DFT results

an interstitial C atom close to the interface between SiO2 and 4H-SiC(11-20) (0.7 Å into the amorphous SiO2 from interface 2, bonded to 1 C + 1 O at charge +2, bonded to 1 C + 1 O + 1 Si at charge -2) was studied in r2SCAN (remark: one site in one model; the same calculation in HSE06 missed its lab check), where its effective correlation energy U_eff at charge state +1 equals -1.19 eV and its effective correlation energy U_eff at charge state 0 equals 2.58 eV.